Computed values

Ru2Sb3 (R-3c) was studied in DFT-r2SCAN, where its E_f equals -0.15 eV atom⁻¹.
Within MS0, La4SbP2Se (P2/m) is found to have an E_f of -1.74 eV atom⁻¹.
Zr5Zn2Al (#139) was studied in PET-MAD-S 1.6 (machine-learned potential), where its E_f equals -0.30 eV atom⁻¹.
Within DFT-PBEsol, Ni7Hg (#225) is found to have an E_f of 0.15 eV atom⁻¹.
Within MS-B86bl, Pb4Si3 (#160) (remark: doubtful: it includes the strain energy of another functional's geometry) is found to have an E_f of 0.45 eV atom⁻¹.
Y6In3O2 (#139) was studied in DFT-PBEsol, where its E_f equals -1.38 eV atom⁻¹.
Within PET-OMat-S (machine-learned potential), Hg4SSeTe2 (C2/m) is found to have an E_f of 0.02 eV atom⁻¹.
Within DFT-r2SCAN, Zr4Ti2TaBi (Amm2) is found to have an E_f of -0.01 eV atom⁻¹.